Calculated properties

Task: estimate the HSE06 result for fluorine incorporated on the oxygen sublattice next to a vacant lanthanum site (F_O–Va_La) in hexagonal lanthanum(III) oxide (charge -3, spin 1/2, on the O site with 4 La at a mean 2.39 Å, about Cs symmetry).
Answer: spin population summed over all F atoms 0.07 electrons, spin population summed over all La atoms 0.49 electrons and spin population summed over all O atoms 0.44 electrons

Q: What does PBEsol on HSE06 geometries give for fluorine incorporated on the oxygen sublattice next to zirconium incorporated on the silicon sublattice (F_O–Zr_Si) in alpha-quartz silicon dioxide (space group P3₂21) (charge 0, spin 1/2, about C1 symmetry) (remark: this charge is never the stable one)?
A: The spin population summed over all F atoms is 0.11 electrons, the spin population summed over all O atoms is 0.25 electrons, the spin population summed over all Si atoms is 0.19 electrons and the spin population summed over all Zr atoms is 0.45 electrons.

Q: What does r²SCAN on HSE06 geometries give for fluorine incorporated on the oxygen sublattice next to yttrium incorporated on the hafnium sublattice (F_O–Y_Hf) in ordered Hf₀.₅Zr₀.₅O₂ (space group Pc) (polar orthorhombic phase, Hf and Zr in alternate (001) planes, charge -1, spin 1/2, on the O site with 1 Hf and 2 Zr at a mean 2.11 Å, about C1 symmetry) (remark: this charge is never the stable one)?
A: The spin population summed over all F atoms is 0.01 electrons, the spin population summed over all Hf atoms is 0.14 electrons, the spin population summed over all O atoms is 0.30 electrons, the spin population summed over all Y atoms is 0.00 electrons and the spin population summed over all Zr atoms is 0.54 electrons.

Q: What does DD-PBE0 on HSE06 geometries give for fluorine incorporated on the oxygen sublattice next to yttrium incorporated on the zirconium sublattice (F_O–Y_Zr) in zirconium orthosilicate (ZrSiO₄) (space group I4₁/amd) (charge +1, spin 1/2, about C1 symmetry)?
A: The spin population summed over all F atoms is 0.00 electrons, the spin population summed over all O atoms is 1.03 electrons, the spin population summed over all Si atoms is -0.01 electrons, the spin population summed over all Y atoms is 0.00 electrons and the spin population summed over all Zr atoms is -0.02 electrons.

Q: What does DD-PBE0 on HSE06 geometries give for manganese incorporated on the gallium sublattice next to fluorine at an interstitial site (Mn_Ga–Fᵢ) in α-gallium(III) nitride (charge +2, spin 1/2, about Cs symmetry) (remark: may be spin-contaminated)?
A: The spin population summed over all F atoms is -0.05 electrons, the spin population summed over all Ga atoms is 0.05 electrons, the spin population summed over all Mn atoms is 1.48 electrons and the spin population summed over all N atoms is -0.48 electrons.

Task: estimate the HSE06 result for titanium incorporated on the hafnium sublattice next to fluorine at an interstitial site (Ti_Hf–Fᵢ) in monoclinic hafnium dioxide (charge -2, spin 1/2, about C1 symmetry).
Answer: spin population summed over all F atoms 0.00 electrons, spin population summed over all Hf atoms 0.02 electrons, spin population summed over all O atoms 0.08 electrons and spin population summed over all Ti atoms 0.90 electrons